HSE06 predicts that tetragonal PdNiSi [P4/nmm] has a computed band gap of 0.00 eV.